{"formula": "InGaAlN3", "sg": "Cm", "case": "Cm order with 57% unlike pairs", "xc": "PBEsol", "energy relative to the Cm order with 71% unlike pairs [meV/atom]": 1.180}
{"formula": "monoclinic InGaAlP3", "sg": "Cm, #8", "case": "ordered Cm structure with 57% unlike-atom pairs", "xc": "PBE+D3(BJ)", "remark": "doubtful: it includes the strain energy of another functional's geometry", "energy relative to the Cm order with 71% unlike pairs [meV/atom]": 11.70}